Sc3NbN4 (P63/mmc) / r²SCAN / volume 11 Å³ per atom
AuRuF7 (P21/m) / r²SCAN+rVV10 / volume 15 Å³ per atom
YBiCo2Se5 (P21/m) / r²SCAN+rVV10 / volume 26 Å³ per atom
FeIn2Ga2O6N (P63mc) / r²SCAN+U / volume 12 Å³ per atom
LaAlSiS5 (Cc) / r²SCAN+rVV10 / volume 21 Å³ per atom
LiCaP (Pnma) / r²SCAN / volume 19 Å³ per atom
Ni3PdSb3 (R-3m) / r²SCAN+rVV10 / volume 17 Å³ per atom
MoRh2Cu (I4/mmm) / r²SCAN / volume 14 Å³ per atom
chalcopyrite BeSiP2 / r²SCAN / volume 17 Å³ per atom
BeP2N4 (I-4) / r²SCAN / volume 9 Å³ per atom
rhombohedral boron monosulfide / r²SCAN+rVV10 / volume 14 Å³ per atom
Bi2GeSe5 (P21/c) / r²SCAN+rVV10 / volume 30 Å³ per atom
Pt3GeSe5 (P21/m) / r²SCAN+rVV10 / volume 21 Å³ per atom
PdTiO2 (Cmcm) / r²SCAN+U / volume 13 Å³ per atom
Sc2ZrTaN5 (Cmcm) / r²SCAN / volume 12 Å³ per atom
ScSiSe (P-3m1) / r²SCAN+rVV10 / volume 22 Å³ per atom